First-principles data

Within r2SCAN+rVV10, HfO<sub>2</sub>:(Gd,F) in the polar Pca2₁ phase, 3.12% cation-site Gd and 1.56% anion-site F (stress-free, one SQS (Hf<sub>31</sub>GdO<sub>63</sub>F), homogeneous switching, polar layers become spacers and spacers become polar) (remark: another path to the same state is lower; 4f levels left out) is found to have a volume per cation site (at the transition state) of 35.41 Å³ and a calculated band gap (at the transition state) of 5.5 eV.
Within r2SCAN+rVV10, vacancy-compensated Ca-doped zinc-blende Al<sub>0.67</sub>Sc<sub>0.33</sub>N (18.8% of cation sites substituted, 6.25% of N sites vacant) (zero external stress, random alloy modelled by one Al<sub>23</sub>Sc<sub>16</sub>Ca<sub>9</sub>N<sub>45</sub> SQS) is found to have a volume per cation site of 25.60 Å³.
GaN (wurtzite), Lu content 8.33% of cation sites (film orientation (0001), -2% biaxial strain, Ga<sub>44</sub>Lu<sub>4</sub>N<sub>48</sub> simulation cell, one quasi-random structure) was studied in r2SCAN+rVV10, where its volume per cation site equals 22.74 Å³, its c/a ratio equals 1.670, its mean internal parameter u equals 0.3727 and its mean in-plane stress (positive if tensile) equals -8.5 GPa.
ZrO<sub>2</sub>:(Ga,Nb) in the polar Pca2₁ phase, on 6.25% and 6.25% of cation sites respectively (zero external stress, random alloy modelled by one Zr<sub>28</sub>Ga<sub>2</sub>Nb<sub>2</sub>O<sub>64</sub> SQS) was studied in r2SCAN+rVV10, where its volume per cation site equals 33.59 Å³ and its mean polar displacement of the anions from their fluorite sites equals 0.259 Å.
Within r2SCAN+rVV10, Hf<sub>0.5</sub>Zr<sub>0.5</sub>O<sub>2</sub>:(Sc,Ta) in the polar Pca2₁ phase, on 3.12% and 3.12% of cation sites respectively (stress-free, one SQS (Hf<sub>15</sub>Zr<sub>15</sub>ScTaO<sub>64</sub>), homogeneous switching, polar layers become spacers and spacers become polar) (remark: another path to the same state is lower) is found to have a volume per cation site (at the transition state) of 35.62 Å³ and a calculated band gap (at the transition state) of 4.7 eV.
polar orthorhombic (Pca21) ZrO2 with Ti on 25% of the cation sites (stress-free, one quasi-random Zr24Ti8O64 cell, lowest unconstrained path found for polarization reversal in 32 formula units) was studied in r2SCAN+rVV10, where its volume per cation site (at the transition state) equals 34.87 Å³ and its calculated band gap (at the transition state) equals 3.6 eV.
Mg-substituted polar orthorhombic ZrO<sub>2</sub> with Mg on 6.25% of cation sites and 3.12% of the O sites vacant to compensate it (film orientation (111), 0% biaxial strain, Zr<sub>30</sub>Mg<sub>2</sub>O<sub>62</sub> simulation cell, one quasi-random structure) was studied in r2SCAN+rVV10, where its volume per cation site equals 33.68 Å³, its mean polar displacement of the anions from their fluorite sites equals 0.233 Å and its mean in-plane stress (positive if tensile) equals -1.3 GPa.
antipolar orthorhombic Hf<sub>0.5</sub>Zr<sub>0.5</sub>O<sub>2</sub> (space group Pbca) in which gadolinium and gallium substitute for 3.12% and 3.12% of the cations, respectively, and 1.56% of the oxygen sites are left empty to compensate (zero external stress, random alloy modelled by one Hf<sub>15</sub>Zr<sub>15</sub>GdGaO<sub>63</sub> SQS) was studied in r2SCAN+rVV10, where its volume per cation site equals 33.40 Å³.